First-principles data

We ran PBEsol on PbSiGe2 (Pmm2) (at the lattice parameters of SnSiGe2) and found that its N(E) within ~0.2 eV of E_F is 0.067 states/eV per atom. When BeHgMnSe3 (Imm2) (at the lattice parameters of BeHgCdSe3) is calculated with r2SCAN, the largest local magnetic moment (spin contribution) is 4.479 μB. When ScRuPtSn (I-4m2) is calculated with HSE06 (remark: without LO-TO splitting), the highest-frequency Γ mode without LO–TO splitting is 270 cm-1. When CaPb2SnTe4 (P4/mmm) (-2.4% equibiaxial strain in (001)) is calculated with PBEsol, the calculated band-gap energy is 0.4 eV. We ran MACE-MPA-0 (machine-learned potential) on ScMnRuSi2 (I-4m2) and found that its maximum zone-centre phonon frequency ω_max of the modelled cell is 433.4 cm-1 and its enthalpy of mixing ΔH_mix from the I4/mmm end members ScMn2Si2 and ScRu2Si2 is -9.700 meV/atom. We ran PET-OMAD-S (machine-learned potential) on Sn4SSe3 (R-3m) (-1.2% uniaxial strain along [1-100]) and found that its lowest zone-center optical phonon frequency (negative if imaginary) is 26.17 cm-1. When Ge3SeTe2 (Immm) is calculated with rSCAN (remark: doubtful: it includes the strain energy of another functional's geometry), the formation energy per atom is 0.0 eV per atom. When Co2Al2Si (P-3m1) (under uniaxial strain of +2% in the [0001] direction) is calculated with HSE06 (remark: without LO-TO splitting), the highest-frequency Γ mode without LO–TO splitting is 392 cm-1. When RuRhAu2 (I-4m2) is calculated with HSE12s (remark: without LO-TO splitting), the highest-frequency Γ mode without LO–TO splitting is 205 cm-1. When Tl2BiOF5 (I4mm) is calculated with HSE06, the average volume per atom is 21 Å³ per atom. When ordered GaP0.75As0.25 (R3m) is calculated with HSEsol+SOC, the calculated lowest direct band-gap energy E_dir is 1.953 eV. When In2AlN3 (P3m1) is calculated with PBEsol+D3(BJ), the calculated band-gap energy is 0.3 eV. We ran HSE06 on Fr2GeCl4 (I4/mmm) and found that its calculated band-gap energy is 2.3 eV. When In7P5Sb2 (R3m) is calculated with HISS, the average volume per atom is 28 Å³ per atom. We ran LDA on Nb5Ga (P2/m) (under uniaxial strain of -1.5% in the [100] direction) and found that its N(E) within ~0.2 eV of E_F is 0.895 states/eV per atom. We ran r2SCAN on BaSb2Al2O7 (R32) (under uniaxial strain of +1.2% in the [11-20] direction) and found that its unit-cell edge length c is 23.96 Å, its mass density is 4.372 g/cm3, its average distance from each atom to its closest neighbor is 1.872 Å, its shortest bond length from Al to its first coordination sphere is 1.715 Å, its distance from aluminum to the furthest atom in its first coordination sphere is 1.771 Å and its average strain perpendicular to the loading direction is -0.367 %. We ran PBEsol on GaBPSb (I2_12_12_1) and found that its elastic Debye temperature θ_D is 427.9 K. We ran PBEsol+DMFT on Hf2Ti4CN5 (P3m1) and found that its maximum dynamically screened moment of a d shell in the paramagnetic state is 0.108 μB, its largest instantaneous d-shell magnetic moment is 1.443 μB and its mass enhancement m*/m is 1.146. We ran HSE06 on Zr2Ag3Ge (Pmm2) (remark: without LO-TO splitting) and found that its highest-frequency Γ mode without LO–TO splitting is 211 cm-1. We ran PBEsol on Mg2Y3Zn (P-3m1) and found that its average volume per atom is 25 Å³ per atom. When LiMoOsGa (F-43m) is calculated with r2SCAN, the formation energy per atom is -0.2 eV per atom. We ran PBEsol on Ga2STe2 (Imm2) and found that its calculated lowest direct band-gap energy E_dir is 1.382 eV. We ran PET-OMat-S (machine-learned potential) on Na2Au2Se3S (Amm2) and found that its lowest zone-center optical phonon frequency (negative if imaginary) is -32.31 cm-1. When Ti2NbFe2Pd (I4/mmm) is calculated with HSE06, the formation energy per atom is 0.0 eV per atom.